| crystal | symmetry | method | result |
|---|---|---|---|
| YMn₂AsN | Cmcm | DFT (r2SCAN) | occupation n_4p per As atom 4.1; normalized first moment of the occupied As 4p projected density of states about EF -4.38 eV; occupation n_2p per N atom 4.3; normalized first moment of the occupied N 2p projected density of states about EF -4.56 eV |
| Sc₆Rh₂Pd | Fmmm | DFT (r2SCAN) | minimum Sc–Rh interatomic distance 2.78 Å; minimum Sc–Pd interatomic distance 2.81 Å |
| Au2TiAl | P4/mmm | DFT (r2SCAN) | V/N 16.5 Å³ per atom |
| Pd₃Ge | I4/mcm | DFT (r2SCAN) | unscreened Drude plasma frequency ħω_p 2.32 eV; minimum Drude plasma frequency over polarization directions 2.12 eV; −Re(ε)/Im(ε) at a wavelength of 633 nm 0.11; solar absorptance of an opaque sample 38 %; T_vis of a 10 nm film 17 %; width of the hyperbolic region 0.00 eV |